Computed values

formula  system  functional  remark  result
protonolysis reaction BCl3(g) + H2O2(g) → BCl2OOH(g) + HCl(g)  -  transition-state theory with Eckart tunneling on CCSD(T)//ωB97X-D3(BJ)  the same calculation in ωB97M-V missed its lab check on rates  log10 of the rate constant in cm³ molecule⁻¹ s⁻¹ (100 °C, high-pressure limit) -21.5; log10 of the rate constant in cm³ molecule⁻¹ s⁻¹ (200 °C, high-pressure limit) -19.9; log10 of the rate constant in cm³ molecule⁻¹ s⁻¹ (300 °C, high-pressure limit) -18.8; log10 of the rate constant in cm³ molecule⁻¹ s⁻¹ (400 °C, high-pressure limit) -18.0
gas-phase protolysis Ni(CH2CHCH2)Cp + CH3OH → Ni(CH3O)Cp + CH3CHCH2  -  transition-state theory with Eckart tunneling on ωB97M-V//ωB97X-D3(BJ)  this method missed its lab check on rates; needs a change of spin, so may be far slower  log10 of the rate constant in cm³ molecule⁻¹ s⁻¹ (100 °C, triplet path, high-pressure limit) -21.2; log10 of the rate constant in cm³ molecule⁻¹ s⁻¹ (200 °C, triplet path, high-pressure limit) -19.6; log10 of the rate constant in cm³ molecule⁻¹ s⁻¹ (300 °C, triplet path, high-pressure limit) -18.5; log10 of the rate constant in cm³ molecule⁻¹ s⁻¹ (400 °C, triplet path, high-pressure limit) -17.6
the gas-phase ligand exchange RhCl(CO)2 + SiH2Cl2 → RhH(CO)2 + SiHCl3  -  transition-state theory with Eckart tunneling on PW6B95-D3(BJ)//ωB97X-D3(BJ)  not checked against measurements; overstated, as the saddle lies below the reactants  log10 of the rate constant in cm³ molecule⁻¹ s⁻¹ (100 °C, high-pressure limit) -9.6; log10 of the rate constant in cm³ molecule⁻¹ s⁻¹ (200 °C, high-pressure limit) -10.1; log10 of the rate constant in cm³ molecule⁻¹ s⁻¹ (300 °C, high-pressure limit) -10.8; log10 of the rate constant in cm³ molecule⁻¹ s⁻¹ (400 °C, high-pressure limit) -11.4
gas-phase protolytic ligand exchange between NbF5 and CH3CH(CH3)OH forming Nb(CH3CH(CH3)O)F4 and HF  -  transition-state theory with Eckart tunneling on PBE0-D3(BJ)//ωB97X-D3(BJ)  the same calculation in ωB97M-V missed its lab check on rates; overstated, as the saddle lies below the reactants  log10 of the rate constant in cm³ molecule⁻¹ s⁻¹ (100 °C, high-pressure limit) -14.2; log10 of the rate constant in cm³ molecule⁻¹ s⁻¹ (200 °C, high-pressure limit) -14.4; log10 of the rate constant in cm³ molecule⁻¹ s⁻¹ (300 °C, high-pressure limit) -14.5; log10 of the rate constant in cm³ molecule⁻¹ s⁻¹ (400 °C, high-pressure limit) -14.5
gas-phase reaction Ru(C2H5)Cp(CO)2 + Si(NH2)4 → Ru(NH2)Cp(CO)2 + Si(NH2)3(CH2CH3)  second reactant: a molecular model of an amino group; surface modeled: silicon nitride  transition-state theory with Eckart tunneling on r2SCAN-D4//ωB97X-D3(BJ)  not checked against measurements; another of the model's groups binds in the highest saddle, which may lie too low; part of the path wasn't followed, so the barrier may be higher  log10 of the rate constant in cm³ molecule⁻¹ s⁻¹ (100 °C, high-pressure limit) -46.4; log10 of the rate constant in cm³ molecule⁻¹ s⁻¹ (200 °C, high-pressure limit) -40.2; log10 of the rate constant in cm³ molecule⁻¹ s⁻¹ (300 °C, high-pressure limit) -36.2; log10 of the rate constant in cm³ molecule⁻¹ s⁻¹ (400 °C, high-pressure limit) -33.3
the gas-phase reaction Ru(C2H5)Cp(CO)2 + cyclo[NHSiH2NHSiH2] → Ru(cyclo[NSiH2NHSiH2])Cp(CO)2 + C2H6  second reactant: a molecular model of a silazane ring of two Si; surface modeled: silicon nitride  transition-state theory with Eckart tunneling on PBE0-D3(BJ)//ωB97X-D3(BJ)  not checked against measurements; a structure keeps a stray imaginary mode  log10 of the rate constant in cm³ molecule⁻¹ s⁻¹ (100 °C, high-pressure limit) -43.1; log10 of the rate constant in cm³ molecule⁻¹ s⁻¹ (200 °C, high-pressure limit) -37.3; log10 of the rate constant in cm³ molecule⁻¹ s⁻¹ (300 °C, high-pressure limit) -33.5; log10 of the rate constant in cm³ molecule⁻¹ s⁻¹ (400 °C, high-pressure limit) -30.7
gas-phase ligand-exchange reaction NbBr5 + Al(CH3)3 → Nb(CH3)Br4 + Al(CH3)2Br  -  transition-state theory with Eckart tunneling on PW6B95-D3(BJ)//ωB97X-D3(BJ)  not checked against measurements; one step's saddle wasn't found in DFT; overstated, as the saddle lies below the reactants  log10 of the rate constant in cm³ molecule⁻¹ s⁻¹ (100 °C, high-pressure limit) -9.6; log10 of the rate constant in cm³ molecule⁻¹ s⁻¹ (200 °C, high-pressure limit) -9.7; log10 of the rate constant in cm³ molecule⁻¹ s⁻¹ (300 °C, high-pressure limit) -10.4; log10 of the rate constant in cm³ molecule⁻¹ s⁻¹ (400 °C, high-pressure limit) -11.0
gas-phase protolysis Ru(C2H5)Cp(CO)2 + N2H4 → Ru(NH2NH)(C2H5)(CO)2 + CpH  -  transition-state theory with Eckart tunneling on PBE0-D3(BJ)//ωB97X-D3(BJ)  the same calculation in ωB97M-V missed its lab check on rates; part of the path wasn't followed, so the barrier may be higher  log10 of the rate constant in cm³ molecule⁻¹ s⁻¹ (100 °C, high-pressure limit) -28.2; log10 of the rate constant in cm³ molecule⁻¹ s⁻¹ (200 °C, high-pressure limit) -25.4; log10 of the rate constant in cm³ molecule⁻¹ s⁻¹ (300 °C, high-pressure limit) -23.6; log10 of the rate constant in cm³ molecule⁻¹ s⁻¹ (400 °C, high-pressure limit) -22.3
oxo-transfer reaction MoO2F2 + CO → MoOF2 + CO2 in the gas phase  -  transition-state theory with Eckart tunneling on ωB97M-V//ωB97X-D3(BJ)  this method missed its lab check on rates; needs a change of spin, so may be far slower  log10 of the rate constant in cm³ molecule⁻¹ s⁻¹ (100 °C, singlet path, high-pressure limit) -31.2; log10 of the rate constant in cm³ molecule⁻¹ s⁻¹ (200 °C, singlet path, high-pressure limit) -27.4; log10 of the rate constant in cm³ molecule⁻¹ s⁻¹ (300 °C, singlet path, high-pressure limit) -25.0; log10 of the rate constant in cm³ molecule⁻¹ s⁻¹ (400 °C, singlet path, high-pressure limit) -23.2
gas-phase silylation Ru(Me-amd)2(CO)2 + Si2H6 → Ru(Me-amd)(SiH3)(CO)2 + SiH3N(C(CH3)(NCH3))(CH3)  Me-amd: N,N'-dimethylacetamidinate  transition-state theory with Eckart tunneling on r2SCAN-D4//ωB97X-D3(BJ)  not checked against measurements  log10 of the rate constant in cm³ molecule⁻¹ s⁻¹ (100 °C, high-pressure limit) -31.2; log10 of the rate constant in cm³ molecule⁻¹ s⁻¹ (200 °C, high-pressure limit) -28.0; log10 of the rate constant in cm³ molecule⁻¹ s⁻¹ (300 °C, high-pressure limit) -25.9; log10 of the rate constant in cm³ molecule⁻¹ s⁻¹ (400 °C, high-pressure limit) -24.4
gas-phase addition reaction of OsO4 with SiH4 giving OsH(O)3(SiH3O)  -  transition-state theory with Eckart tunneling on PW6B95-D3(BJ)//ωB97X-D3(BJ)  not checked against measurements; may be far slower at low pressure  log10 of the rate constant in cm³ molecule⁻¹ s⁻¹ (100 °C, high-pressure limit) -30.8; log10 of the rate constant in cm³ molecule⁻¹ s⁻¹ (200 °C, high-pressure limit) -26.9; log10 of the rate constant in cm³ molecule⁻¹ s⁻¹ (300 °C, high-pressure limit) -24.3; log10 of the rate constant in cm³ molecule⁻¹ s⁻¹ (400 °C, high-pressure limit) -22.5
gas-phase reaction SiCl(CH3)3 + SiF(OH)(OSiH3)2 → Si(CH3)3(OSiF(OSiH3)2) + HCl  second reactant: a molecular model of a silanol beside a fluoride; surface modeled: silica  transition-state theory with Eckart tunneling on ωB97M-V//ωB97X-D3(BJ)  not checked against measurements  log10 of the rate constant in cm³ molecule⁻¹ s⁻¹ (100 °C, high-pressure limit) -31.8; log10 of the rate constant in cm³ molecule⁻¹ s⁻¹ (200 °C, high-pressure limit) -28.6; log10 of the rate constant in cm³ molecule⁻¹ s⁻¹ (300 °C, high-pressure limit) -26.5; log10 of the rate constant in cm³ molecule⁻¹ s⁻¹ (400 °C, high-pressure limit) -25.0
the gas-phase ligand exchange SiHCl3 + Zn(C2H5)2 → SiHCl2CH2CH3 + Zn(C2H5)Cl  -  transition-state theory with Eckart tunneling on PW6B95-D3(BJ)//ωB97X-D3(BJ)  not checked against measurements  log10 of the rate constant in cm³ molecule⁻¹ s⁻¹ (100 °C, high-pressure limit) -24.2; log10 of the rate constant in cm³ molecule⁻¹ s⁻¹ (200 °C, high-pressure limit) -22.4; log10 of the rate constant in cm³ molecule⁻¹ s⁻¹ (300 °C, high-pressure limit) -21.2; log10 of the rate constant in cm³ molecule⁻¹ s⁻¹ (400 °C, high-pressure limit) -20.3
gas-phase ligand-exchange reaction SiF4 + AlCl3 → SiClF3 + AlCl2F  -  transition-state theory with Eckart tunneling on PW6B95-D3(BJ)//ωB97X-D3(BJ)  not checked against measurements  log10 of the rate constant in cm³ molecule⁻¹ s⁻¹ (100 °C, high-pressure limit) -17.3; log10 of the rate constant in cm³ molecule⁻¹ s⁻¹ (200 °C, high-pressure limit) -16.6; log10 of the rate constant in cm³ molecule⁻¹ s⁻¹ (300 °C, high-pressure limit) -16.2; log10 of the rate constant in cm³ molecule⁻¹ s⁻¹ (400 °C, high-pressure limit) -15.8
the gas-phase protolysis WF6 + H2O2 → W(OOH)F5 + HF  -  transition-state theory with Eckart tunneling on CCSD(T)//ωB97X-D3(BJ)  the same calculation in ωB97M-V missed its lab check on rates; its basis overbinds saddles with such heavy atoms, so the barrier is probably too low  log10 of the rate constant in cm³ molecule⁻¹ s⁻¹ (100 °C, high-pressure limit) -24.7; log10 of the rate constant in cm³ molecule⁻¹ s⁻¹ (200 °C, high-pressure limit) -22.4; log10 of the rate constant in cm³ molecule⁻¹ s⁻¹ (300 °C, high-pressure limit) -20.8; log10 of the rate constant in cm³ molecule⁻¹ s⁻¹ (400 °C, high-pressure limit) -19.7
the gas-phase oxidative addition MoCp(CO)(NO) + CH3CH2I → Mo(C2H5)CpI(CO)(NO)  -  transition-state theory with Eckart tunneling on PW6B95-D3(BJ)//ωB97X-D3(BJ) (ωB97X-V for some structures)  the same calculation in ωB97M-V missed its lab check on rates; may be far slower at low pressure; backside and radical paths weren't searched  log10 of the rate constant in cm³ molecule⁻¹ s⁻¹ (100 °C, high-pressure limit) -15.4; log10 of the rate constant in cm³ molecule⁻¹ s⁻¹ (200 °C, high-pressure limit) -15.4; log10 of the rate constant in cm³ molecule⁻¹ s⁻¹ (300 °C, high-pressure limit) -15.5; log10 of the rate constant in cm³ molecule⁻¹ s⁻¹ (400 °C, high-pressure limit) -15.5
gas-phase reaction MoOF4 + C6H5OH → MoO(OC6H5)F3 + HF  second reactant: a molecular model of a phenolic hydroxyl; surface modeled: an oxidised carbon mask, or a resist  transition-state theory with Eckart tunneling on r2SCAN-D4//ωB97X-D3(BJ)  not checked against measurements  log10 of the rate constant in cm³ molecule⁻¹ s⁻¹ (100 °C, high-pressure limit) -16.8; log10 of the rate constant in cm³ molecule⁻¹ s⁻¹ (200 °C, high-pressure limit) -16.5; log10 of the rate constant in cm³ molecule⁻¹ s⁻¹ (300 °C, high-pressure limit) -16.3; log10 of the rate constant in cm³ molecule⁻¹ s⁻¹ (400 °C, high-pressure limit) -16.1
gas-phase abstraction from HfCl4 by SiCl3 to form HfCl3 and SiCl4  -  transition-state theory with Eckart tunneling on r2SCAN-D4//ωB97X-D3(BJ)  not checked against measurements; strong spin-orbit coupling is left out  log10 of the rate constant in cm³ molecule⁻¹ s⁻¹ (100 °C, high-pressure limit) -19.3; log10 of the rate constant in cm³ molecule⁻¹ s⁻¹ (200 °C, high-pressure limit) -18.4; log10 of the rate constant in cm³ molecule⁻¹ s⁻¹ (300 °C, high-pressure limit) -17.7; log10 of the rate constant in cm³ molecule⁻¹ s⁻¹ (400 °C, high-pressure limit) -17.3
gas-phase ligand exchange Ir(acac)(cod) + SiH2Cl2 → Ir(cod)Cl + SiH2ClOC(CH3)(CHC(CH3)(O))  acac: acetylacetonate, cod: 1,5-cyclooctadiene  transition-state theory with Eckart tunneling on PW6B95-D3(BJ)//ωB97X-D3(BJ)  not checked against measurements  log10 of the rate constant in cm³ molecule⁻¹ s⁻¹ (100 °C, high-pressure limit) -24.6; log10 of the rate constant in cm³ molecule⁻¹ s⁻¹ (200 °C, high-pressure limit) -22.7; log10 of the rate constant in cm³ molecule⁻¹ s⁻¹ (300 °C, high-pressure limit) -21.5; log10 of the rate constant in cm³ molecule⁻¹ s⁻¹ (400 °C, high-pressure limit) -20.6
the gas-phase reaction HfCp2Cl2 + SiH(OSiH3)3 → Hf(Si(OSiH3)3)CpCl2 + CpH  second reactant: a molecular model of a hydride; surface modeled: silica  transition-state theory with Eckart tunneling on PW6B95-D3(BJ)//ωB97X-D3(BJ)  not checked against measurements  log10 of the rate constant in cm³ molecule⁻¹ s⁻¹ (100 °C, high-pressure limit) -47.9; log10 of the rate constant in cm³ molecule⁻¹ s⁻¹ (200 °C, high-pressure limit) -41.3; log10 of the rate constant in cm³ molecule⁻¹ s⁻¹ (300 °C, high-pressure limit) -36.9; log10 of the rate constant in cm³ molecule⁻¹ s⁻¹ (400 °C, high-pressure limit) -33.8
the gas-phase protolysis TaBr5 + N2H4 → Ta(NH2NH)Br4 + HBr  -  transition-state theory with Eckart tunneling on PBE0-D3(BJ)//ωB97X-D3(BJ)  the same calculation in ωB97M-V missed its lab check on rates; overstated, as the saddle lies below the reactants  log10 of the rate constant in cm³ molecule⁻¹ s⁻¹ (100 °C, high-pressure limit) -11.7; log10 of the rate constant in cm³ molecule⁻¹ s⁻¹ (200 °C, high-pressure limit) -12.5; log10 of the rate constant in cm³ molecule⁻¹ s⁻¹ (300 °C, high-pressure limit) -13.0; log10 of the rate constant in cm³ molecule⁻¹ s⁻¹ (400 °C, high-pressure limit) -13.4
protonolysis reaction TiBr4(g) + N2H4(g) → Ti(NH2NH)Br3(g) + HBr(g)  -  transition-state theory with Eckart tunneling on PW6B95-D3(BJ)//ωB97X-D3(BJ)  the same calculation in ωB97M-V missed its lab check on rates; one step's saddle wasn't found in DFT  log10 of the rate constant in cm³ molecule⁻¹ s⁻¹ (100 °C, high-pressure limit) -13.5; log10 of the rate constant in cm³ molecule⁻¹ s⁻¹ (200 °C, high-pressure limit) -13.6; log10 of the rate constant in cm³ molecule⁻¹ s⁻¹ (300 °C, high-pressure limit) -13.6; log10 of the rate constant in cm³ molecule⁻¹ s⁻¹ (400 °C, high-pressure limit) -13.6
the gas-phase silylation SiH3N(CH3)2 + SiHCl3 → CH3N(CH3)SiH2SiCl3 + H2  -  transition-state theory with Eckart tunneling on CCSD(T)//ωB97X-D3(BJ)  not checked against measurements  log10 of the rate constant in cm³ molecule⁻¹ s⁻¹ (100 °C, high-pressure limit) -47.0; log10 of the rate constant in cm³ molecule⁻¹ s⁻¹ (200 °C, high-pressure limit) -40.4; log10 of the rate constant in cm³ molecule⁻¹ s⁻¹ (300 °C, high-pressure limit) -36.0; log10 of the rate constant in cm³ molecule⁻¹ s⁻¹ (400 °C, high-pressure limit) -33.0
gas-phase ligand-exchange reaction HfCl4 + Al(C2H5)3 → Hf(C2H5)Cl3 + Al(C2H5)2Cl  -  transition-state theory with Eckart tunneling on PW6B95-D3(BJ)//ωB97X-D3(BJ)  not checked against measurements; a lower saddle may exist; overstated, as the saddle lies below the reactants  log10 of the rate constant in cm³ molecule⁻¹ s⁻¹ (100 °C, high-pressure limit) -12.8; log10 of the rate constant in cm³ molecule⁻¹ s⁻¹ (200 °C, high-pressure limit) -13.4; log10 of the rate constant in cm³ molecule⁻¹ s⁻¹ (300 °C, high-pressure limit) -13.7; log10 of the rate constant in cm³ molecule⁻¹ s⁻¹ (400 °C, high-pressure limit) -13.8